{"formula": "a-InGaZnO (In:Ga:Zn = 1:3:2)", "case": "O atom (neighbours Ga at 1.86 Å (which has 3 O), Zn at 2.00 Å (4 O), Zn at 2.10 Å (5 O), In at 2.19 Å (5 O); 2.54 Å from the defect) at an O vacancy (charge +1; the missing O was bonded to 2 Ga and 1 Zn; nearest metals Ga at 1.8 Å, Ga at 1.8 Å, Zn at 2.1 Å, Ga at 2.9 Å and Zn at 3.5 Å)", "xc": "LAK on r2SCAN geometries", "remark": "not checked against measurements; a learned potential made the glass; this form is never the stable one in HSE06", "isotropic ¹⁷O hyperfine constant a_iso [MHz]": -33.7, "smallest-magnitude principal value of the ¹⁷O hyperfine tensor [MHz]": -19.7, "intermediate-magnitude principal value of the ¹⁷O hyperfine tensor [MHz]": -20.0, "largest-magnitude principal value of the ¹⁷O hyperfine tensor [MHz]": -61.3}
{"formula": "melt-quenched amorphous InGaZnO₄ (quench rate 3 K/ps)", "case": "O atom (neighbours Zn at 1.95 Å (which has 4 O), Ga at 2.03 Å (5 O), In at 2.15 Å (3 O), In at 2.15 Å (6 O); 3.32 Å from the defect) at an O vacancy (charge +1; the missing O was bonded to 1 In, 1 Ga and 2 Zn; nearest metals In at 1.7 Å, Ga at 2.0 Å, Zn at 2.3 Å, Zn at 2.6 Å and Ga at 3.5 Å)", "xc": "LAK on r2SCAN geometries", "remark": "not checked against measurements; a learned potential made the glass; this form is never the stable one in HSE06", "isotropic ¹⁷O hyperfine constant a_iso [MHz]": -21.5, "smallest-magnitude principal value of the ¹⁷O hyperfine tensor [MHz]": -13.2, "intermediate-magnitude principal value of the ¹⁷O hyperfine tensor [MHz]": -13.3, "largest-magnitude principal value of the ¹⁷O hyperfine tensor [MHz]": -38.2}
{"formula": "amorphous In-Ga-Zn oxide (In:Ga:Zn = 1:2:1)", "case": "O atom (neighbours Ga at 1.91 Å (which has 3 O), Zn at 1.97 Å (4 O), Zn at 2.04 Å (4 O), In at 2.47 Å (6 O); 3.07 Å from the defect) at an O vacancy (charge +1; the missing O was bonded to 1 In and 2 Ga; nearest metals Ga at 1.6 Å, Ga at 2.8 Å, In at 2.8 Å, In at 2.9 Å and Zn at 3.2 Å)", "xc": "LAK on r2SCAN geometries", "remark": "not checked against measurements; a learned potential made the glass; this form is never the stable one in HSE06", "isotropic ¹⁷O hyperfine constant a_iso [MHz]": -46.7, "smallest-magnitude principal value of the ¹⁷O hyperfine tensor [MHz]": -36.4, "intermediate-magnitude principal value of the ¹⁷O hyperfine tensor [MHz]": -36.7, "largest-magnitude principal value of the ¹⁷O hyperfine tensor [MHz]": -67.2}
{"formula": "a-Ga-Zn-O (cation ratio Ga:Zn = 2:1)", "case": "O atom (neighbours Ga at 1.96 Å (which has 4 O), Ga at 2.00 Å (3 O), Ga at 2.11 Å (4 O), Ga at 2.14 Å (5 O); 3.16 Å from the defect) at an O vacancy holding one H (charge 0; as H on metal; the missing O was bonded to 2 Ga and 2 Zn; nearest metals Zn at 1.7 Å, Ga at 2.1 Å, Zn at 2.4 Å, Ga at 2.5 Å and Ga at 3.5 Å)", "xc": "LAK on r2SCAN geometries", "remark": "not checked against measurements; a learned potential made the glass; this form is never the stable one in HSE06", "isotropic ¹⁷O hyperfine constant a_iso [MHz]": -150, "smallest-magnitude principal value of the ¹⁷O hyperfine tensor [MHz]": -134, "intermediate-magnitude principal value of the ¹⁷O hyperfine tensor [MHz]": -134, "largest-magnitude principal value of the ¹⁷O hyperfine tensor [MHz]": -181}
{"formula": "amorphous In-Ga-Zn oxide (In:Ga:Zn = 1:1:2)", "case": "O atom (neighbours Zn at 2.06 Å (which has 5 O), In at 2.11 Å (4 O), In at 2.14 Å (5 O), Ga at 2.20 Å (5 O); 2.65 Å from the defect) at an O vacancy (charge +1; the missing O was bonded to 1 In, 1 Ga and 2 Zn; nearest metals Zn at 1.8 Å, In at 2.0 Å, Zn at 2.3 Å, Ga at 2.5 Å and Zn at 3.2 Å)", "xc": "LAK on r2SCAN geometries", "remark": "not checked against measurements; a learned potential made the glass; it may ionize in a larger cell; this form is never the stable one in HSE06", "isotropic ¹⁷O hyperfine constant a_iso [MHz]": -81.0, "smallest-magnitude principal value of the ¹⁷O hyperfine tensor [MHz]": -68.0, "intermediate-magnitude principal value of the ¹⁷O hyperfine tensor [MHz]": -69.0, "largest-magnitude principal value of the ¹⁷O hyperfine tensor [MHz]": -107}
{"formula": "a-Ga-Zn-O (cation ratio Ga:Zn = 1:5)", "case": "O atom (neighbours Ga at 1.89 Å (which has 4 O), Zn at 1.98 Å (4 O), Zn at 2.03 Å (4 O), Zn at 2.10 Å (3 O); 3.37 Å from the defect) at an O vacancy (charge +1; the missing O was bonded to 4 Zn; nearest metals Zn at 1.8 Å, Zn at 2.3 Å, Zn at 2.5 Å, Zn at 2.7 Å and Zn at 3.1 Å)", "xc": "LAK on r2SCAN geometries", "remark": "not checked against measurements; a learned potential made the glass; it may ionize in a larger cell; this form is never the stable one in HSE06", "isotropic ¹⁷O hyperfine constant a_iso [MHz]": -85.0, "smallest-magnitude principal value of the ¹⁷O hyperfine tensor [MHz]": -80.0, "intermediate-magnitude principal value of the ¹⁷O hyperfine tensor [MHz]": -80.0, "largest-magnitude principal value of the ¹⁷O hyperfine tensor [MHz]": -95.0}
{"formula": "a-InGaZnO (In:Ga:Zn = 2:3:1)", "case": "O atom (neighbours Ga at 1.93 Å (which has 3 O), Zn at 1.97 Å (4 O), Ga at 2.05 Å (5 O), In at 2.25 Å (5 O); 2.41 Å from the defect) at an O vacancy holding one H (charge 0; as H on metal; the missing O was bonded to 1 In and 2 Ga; nearest metals Ga at 1.8 Å, Ga at 1.9 Å, In at 2.2 Å, Ga at 3.5 Å and Ga at 3.8 Å)", "xc": "HSE06 on r2SCAN geometries", "remark": "not checked against measurements; a learned potential made the glass; this form is never the stable one in HSE06", "isotropic ¹⁷O hyperfine constant a_iso [MHz]": -50.1, "smallest-magnitude principal value of the ¹⁷O hyperfine tensor [MHz]": -42.2, "intermediate-magnitude principal value of the ¹⁷O hyperfine tensor [MHz]": -42.3, "largest-magnitude principal value of the ¹⁷O hyperfine tensor [MHz]": -65.9}
{"formula": "a-In-Ga-O (cation ratio In:Ga = 1:1)", "case": "O atom (neighbours Ga at 1.91 Å (which has 5 O), In at 2.10 Å (4 O), In at 2.22 Å (6 O), In at 2.31 Å (6 O); 3.32 Å from the defect) at an O vacancy (charge +1; the missing O was bonded to 1 In and 2 Ga; nearest metals Ga at 1.7 Å, In at 1.9 Å, Ga at 2.6 Å, Ga at 3.3 Å and In at 3.4 Å)", "xc": "LAK on r2SCAN geometries", "remark": "not checked against measurements; a learned potential made the glass; this form is never the stable one in HSE06", "isotropic ¹⁷O hyperfine constant a_iso [MHz]": -25.3, "smallest-magnitude principal value of the ¹⁷O hyperfine tensor [MHz]": -15.2, "intermediate-magnitude principal value of the ¹⁷O hyperfine tensor [MHz]": -15.4, "largest-magnitude principal value of the ¹⁷O hyperfine tensor [MHz]": -45.2}
{"formula": "a-Ga₂O₃", "case": "O atom (neighbours Ga at 1.88 Å (which has 3 O), Ga at 1.90 Å (4 O), Ga at 1.92 Å (5 O); 2.95 Å from the defect) at an O vacancy (charge +1; the missing O was bonded to 4 Ga; nearest metals Ga at 1.8 Å, Ga at 2.2 Å, Ga at 2.2 Å, Ga at 2.3 Å and Ga at 3.4 Å)", "xc": "LAK on r2SCAN geometries", "remark": "not checked against measurements; a learned potential made the glass; this form is never the stable one in HSE06", "isotropic ¹⁷O hyperfine constant a_iso [MHz]": -42.8, "smallest-magnitude principal value of the ¹⁷O hyperfine tensor [MHz]": -33.2, "intermediate-magnitude principal value of the ¹⁷O hyperfine tensor [MHz]": -33.6, "largest-magnitude principal value of the ¹⁷O hyperfine tensor [MHz]": -61.6}
{"formula": "a-InGaZnO (In:Ga:Zn = 2:1:1)", "case": "O atom (neighbours Zn at 1.99 Å (which has 4 O), In at 2.16 Å (6 O), In at 2.19 Å (5 O), Ga at 2.21 Å (5 O); 3.92 Å from the defect) at an O vacancy holding one H (charge 0; as H on metal; the missing O was bonded to 3 In and 1 Zn; nearest metals In at 1.8 Å, Zn at 2.1 Å, In at 2.2 Å, In at 2.4 Å and Ga at 3.3 Å)", "xc": "HSE06 on r2SCAN geometries", "remark": "not checked against measurements; a learned potential made the glass; it may ionize in a larger cell; this form is never the stable one in HSE06", "isotropic ¹⁷O hyperfine constant a_iso [MHz]": -78.0, "smallest-magnitude principal value of the ¹⁷O hyperfine tensor [MHz]": -63.0, "intermediate-magnitude principal value of the ¹⁷O hyperfine tensor [MHz]": -63.0, "largest-magnitude principal value of the ¹⁷O hyperfine tensor [MHz]": -110}
{"formula": "a-InGaZnO (In:Ga:Zn = 5:1:6)", "case": "O atom (neighbours Ga at 1.88 Å (which has 4 O), Zn at 1.95 Å (3 O), Zn at 2.10 Å (5 O), In at 2.14 Å (5 O); 2.62 Å from the defect) at an O vacancy (charge +1; the missing O was bonded to 1 In, 1 Ga and 2 Zn; nearest metals Zn at 1.8 Å, Zn at 1.8 Å, In at 2.6 Å, Ga at 2.9 Å and Zn at 3.5 Å)", "xc": "LAK on r2SCAN geometries", "remark": "not checked against measurements; a learned potential made the glass; it may ionize in a larger cell; this form is never the stable one in HSE06", "isotropic ¹⁷O hyperfine constant a_iso [MHz]": -56.3, "smallest-magnitude principal value of the ¹⁷O hyperfine tensor [MHz]": -49.0, "intermediate-magnitude principal value of the ¹⁷O hyperfine tensor [MHz]": -49.1, "largest-magnitude principal value of the ¹⁷O hyperfine tensor [MHz]": -70.7}
{"formula": "a-InGaZnO (In:Ga:Zn = 2:1:2)", "case": "O atom (neighbours Zn at 1.88 Å (which has 4 O), Zn at 2.01 Å (4 O), In at 2.16 Å (4 O), In at 2.21 Å (5 O); 3.21 Å from the defect) at an O vacancy (charge +1; the missing O was bonded to 1 In, 1 Ga and 1 Zn; nearest metals In at 2.1 Å, Zn at 2.2 Å, Ga at 2.5 Å, Zn at 3.4 Å and Zn at 3.5 Å)", "xc": "HSE06 on r2SCAN geometries", "remark": "not checked against measurements; a learned potential made the glass; it may ionize in a larger cell; this form is never the stable one in HSE06", "isotropic ¹⁷O hyperfine constant a_iso [MHz]": -76.7, "smallest-magnitude principal value of the ¹⁷O hyperfine tensor [MHz]": -67.1, "intermediate-magnitude principal value of the ¹⁷O hyperfine tensor [MHz]": -67.4, "largest-magnitude principal value of the ¹⁷O hyperfine tensor [MHz]": -95.6}
{"formula": "a-InGaZnO (In:Ga:Zn = 1:3:6)", "case": "O atom (neighbours Ga at 1.82 Å (which has 3 O), Zn at 1.88 Å (3 O), Zn at 1.94 Å (4 O); 3.16 Å from the defect) at an O vacancy holding one H (charge 0; as H on metal; the missing O was bonded to 1 Ga and 3 Zn; nearest metals Ga at 1.8 Å, Zn at 1.9 Å, Zn at 2.4 Å, Zn at 2.7 Å and Ga at 2.9 Å)", "xc": "LAK on r2SCAN geometries", "remark": "not checked against measurements; a learned potential made the glass; it may ionize in a larger cell; this form is never the stable one in HSE06", "isotropic ¹⁷O hyperfine constant a_iso [MHz]": -80.0, "smallest-magnitude principal value of the ¹⁷O hyperfine tensor [MHz]": -66.0, "intermediate-magnitude principal value of the ¹⁷O hyperfine tensor [MHz]": -66.0, "largest-magnitude principal value of the ¹⁷O hyperfine tensor [MHz]": -107}
{"formula": "a-In-Ga-O (cation ratio In:Ga = 1:5)", "case": "O atom (neighbours Ga at 1.89 Å (which has 3 O), Ga at 1.91 Å (5 O), In at 2.04 Å (6 O); 3.63 Å from the defect) at an O vacancy holding one H (charge 0; as H on metal; the missing O was bonded to 3 Ga; nearest metals Ga at 1.9 Å, Ga at 1.9 Å, Ga at 2.0 Å, Ga at 3.1 Å and Ga at 3.6 Å)", "xc": "LAK on r2SCAN geometries", "remark": "not checked against measurements; a learned potential made the glass; this form is never the stable one in HSE06", "isotropic ¹⁷O hyperfine constant a_iso [MHz]": -67.2, "smallest-magnitude principal value of the ¹⁷O hyperfine tensor [MHz]": -56.5, "intermediate-magnitude principal value of the ¹⁷O hyperfine tensor [MHz]": -56.8, "largest-magnitude principal value of the ¹⁷O hyperfine tensor [MHz]": -88.2}
{"formula": "a-InGaZnO (In:Ga:Zn = 3:2:1)", "case": "O atom (neighbours Ga at 1.84 Å (which has 4 O), In at 2.15 Å (6 O), In at 2.22 Å (4 O); 5.13 Å from the defect) at an O vacancy (charge +1; the missing O was bonded to 1 In, 1 Ga and 1 Zn; nearest metals Zn at 2.1 Å, In at 2.4 Å, Ga at 2.4 Å, Ga at 2.6 Å and Zn at 3.2 Å)", "xc": "HSE06 on r2SCAN geometries", "remark": "not checked against measurements; a learned potential made the glass; this form is never the stable one in HSE06", "isotropic ¹⁷O hyperfine constant a_iso [MHz]": -41.3, "smallest-magnitude principal value of the ¹⁷O hyperfine tensor [MHz]": -26.0, "intermediate-magnitude principal value of the ¹⁷O hyperfine tensor [MHz]": -26.3, "largest-magnitude principal value of the ¹⁷O hyperfine tensor [MHz]": -71.7}
{"formula": "amorphous In-Zn oxide (In:Zn = 1:2)", "case": "O atom (neighbours Zn at 1.95 Å (which has 4 O), Zn at 1.99 Å (4 O), Zn at 2.06 Å (4 O), In at 2.22 Å (4 O); 2.88 Å from the defect) at an O vacancy holding one H (charge 0; as H on metal; the missing O was bonded to 1 In and 3 Zn; nearest metals In at 1.9 Å, Zn at 1.9 Å, In at 2.4 Å, In at 2.6 Å and Zn at 3.2 Å)", "xc": "DFT-r2SCAN", "remark": "not checked against measurements; a learned potential made the glass; it may ionize in a larger cell; this form is never the stable one in HSE06", "isotropic ¹⁷O hyperfine constant a_iso [MHz]": -45.9, "smallest-magnitude principal value of the ¹⁷O hyperfine tensor [MHz]": -36.4, "intermediate-magnitude principal value of the ¹⁷O hyperfine tensor [MHz]": -36.6, "largest-magnitude principal value of the ¹⁷O hyperfine tensor [MHz]": -64.7}